HSE06 run on 4H-SiC (P63mc), As on Si's site next to interstitial H, on the quasi-cubic site of Si, net spin 1 μB at charge +1 and 0 μB at charge 0, in a metastable form at charge +1 (remark: one charge is never the lowest (negative U); such energies were too low in their lab check) finished: vertical PL energy, conduction band electron captured by the defect at q = +1 = 1.88 eV, vertical photoionisation energy for electron release from charge state 0 = 3.04 eV, vertical emission energy for radiative hole capture at charge state 0 = 0.10 eV, vertical photoionisation energy for hole release from charge state +1 = 1.26 eV